Calculated properties

Q: What does DFT-PBEsol give for the polar Pca2₁ phase of HfO<sub>2</sub> with 18.8 cat.% La and compensating vacancies on 4.69% of O sites (stress-free, Hf<sub>26</sub>La<sub>6</sub>O<sub>61</sub> SQS supercell, one configuration) (remark: not checked against measurements; the polar phase is strongly distorted)?
A: The Hill bulk modulus is 184 GPa and the Hill shear modulus is 81 GPa.

Task: estimate the DFT-r2SCAN result for Al/Ta co-substituted Pca2₁ Hf<sub>0.5</sub>Zr<sub>0.5</sub>O<sub>2</sub> (Al on 6.25% of cation sites, Ta on 6.25% of cation sites) (stress-free, Hf<sub>14</sub>Zr<sub>14</sub>Al<sub>2</sub>Ta<sub>2</sub>O<sub>64</sub> SQS supercell, one configuration) (remark: not checked against measurements).
Answer: Hill bulk modulus 188 GPa and Hill shear modulus 101 GPa

Task: estimate the DFT-r2SCAN result for charge-compensated Gd/Sc co-doped polar orthorhombic ZrO<sub>2</sub> (Pca2_1) with Gd on 3.12% and Sc on 3.12% of cation sites and vacancies on 1.56% of O sites (stress-free, Zr<sub>30</sub>GdScO<sub>63</sub> SQS supercell, one configuration) (remark: not checked against measurements).
Answer: Hill bulk modulus 202 GPa and Hill shear modulus 98 GPa

Task: estimate the DFT-HSE06 result for the polar Pca2₁ phase of Hf<sub>0.75</sub>Zr<sub>0.25</sub>O<sub>2</sub> with 6.25 cat.% Ga and compensating vacancies on 1.56% of O sites (stress-free, Hf<sub>23</sub>Zr<sub>7</sub>Ga<sub>2</sub>O<sub>63</sub> SQS supercell, one configuration) (remark: not checked against measurements).
Answer: Hill bulk modulus 197 GPa and Hill shear modulus 97 GPa